{"formula": "AgCuPdSn", "sg": "#47", "xc": "DFT (PBEsol)", "E_f [eV atom⁻¹]": -0.18}
{"formula": "Nb3VTe8", "sg": "P-6m2", "xc": "DFT (LDA)", "remark": "doubtful", "E_f [eV atom⁻¹]": -0.42}
{"formula": "Fe3Ir2Ni5", "sg": "#156", "xc": "DFT (PBEsol)", "E_f [eV atom⁻¹]": 0.07}
{"formula": "PbTl2Se2O8", "sg": "#166", "xc": "SevenNet-0 (machine-learned potential)", "E_f [eV atom⁻¹]": -0.93}
{"formula": "LiH3NBr", "sg": "#4", "xc": "MACE-MPA-0+D3(BJ) (machine-learned potential)", "E_f [eV atom⁻¹]": -0.97}
{"formula": "CaSiN2 (calcium silicon nitride)", "sg": "#122", "xc": "DFT (r2SCAN)", "E_f [eV atom⁻¹]": -1.47}
{"formula": "V2Mn2FeAl", "sg": "#63", "xc": "DFT (r2SCAN)", "remark": "doubtful: it includes the strain energy of another functional's geometry", "E_f [eV atom⁻¹]": 0.00}
{"formula": "argyrodite Li6PO5Cl", "xc": "hybrid DFT (HSE06)", "E_f [eV atom⁻¹]": -2.31}
{"formula": "Ta7Ni6", "sg": "R-3m", "xc": "DFT (r2SCAN)", "E_f [eV atom⁻¹]": -0.26}
{"formula": "SrLi2Se2", "sg": "#15", "xc": "hybrid DFT (HSE06)", "remark": "doubtful: it includes the strain energy of another functional's geometry", "E_f [eV atom⁻¹]": -1.63}
{"formula": "Rb4HfS4", "sg": "#121", "xc": "PET-OMat-S (machine-learned potential)", "E_f [eV atom⁻¹]": -1.32}
{"formula": "Ta2HfSiC4", "sg": "#156", "xc": "hybrid DFT (HSE06)", "E_f [eV atom⁻¹]": -0.08}